First-principles data

InAl2B5N8 (P3m1, No. 156) was studied in HSE06+D3(BJ), where its formation energy from the elements equals -0.2 eV/atom.

Within DFT-r2SCAN, In4Al3NP6 (R3m, No. 160) is found to have a formation energy from the elements of -0.4 eV/atom.

Within DFT-r2SCAN, Pd2NiGe4 (R-3m, No. 166) is found to have a formation energy from the elements of -0.2 eV/atom.

Rh2CoAl4 (P4/mmm) was studied in DFT-HSE06, where its formation energy from the elements equals -0.9 eV/atom.

Within RPA@r²SCAN, VRhAu (I4mm) is found to have a formation energy from the elements of -0.2 eV/atom.

Within DFT (LDA), TlGaSTe (P3m1) (remark: doubtful: it includes the strain energy of another functional's geometry) is found to have a formation energy from the elements of -0.2 eV/atom.

LaIrRhPt3 (Imma, No. 74) was studied in vdW-DF-cx (remark: doubtful: it includes the strain energy of another functional's geometry), where its formation energy from the elements equals -0.6 eV/atom.

Within MACE-MPA-0 (machine-learned potential), ordered ZnS0.5Se0.5 (Cm, No. 8) is found to have a formation energy from the elements of -0.8 eV/atom.

Within DFT-PBEsol, strontium hexafluorozirconate (R-3, No. 148) is found to have a formation energy from the elements of -3.9 eV/atom.

CoAl8 (I4/mmm, No. 139) was studied in SevenNet-0 (machine-learned potential), where its formation energy from the elements equals -0.1 eV/atom.

Within DFT-HSE06, SrAuIn2Ge (I4mm, No. 107) (remark: doubtful: it includes the strain energy of another functional's geometry) is found to have a formation energy from the elements of -0.5 eV/atom.

Within DFT-PBEsol, TlNiAlF6 (P312, No. 149) is found to have a formation energy from the elements of -2.5 eV/atom.

Within PET-MAD-S 1.6 (machine-learned potential), PbHgS2 (P3m1, No. 156) is found to have a formation energy from the elements of -0.3 eV/atom.

Sc2CrNi9 (P4/mmm, No. 123) was studied in DFT-PBEsol, where its formation energy from the elements equals -0.3 eV/atom.

Pt5CuSi (P4/mmm, No. 123) was studied in SG4, where its formation energy from the elements equals -0.3 eV/atom.

Pb3CdS4 (P-43m, No. 215) was studied in DFT (LDA), where its formation energy from the elements equals -0.4 eV/atom.